Computed values

baddeleyite-type HfO2, ruthenium at an interstitial site (Ru_i), charge +1, spin 1/2, about Ci symmetry, nucleus: Ru with 4 O at 2.06 to 2.07 Å and 2 Hf at 2.52 Å, part of the defect and with the most spin by DD-PBE0 on HSE06 geometries (remark: transition-metal guests' couplings missed their lab check; the orbital term is left out, and may be large) -> isotropic HFCC of ¹⁰¹Ru -142 MHz, ¹⁰¹Ru uniaxial hyperfine parameter (A∥ − A_iso)/2 -24.8 MHz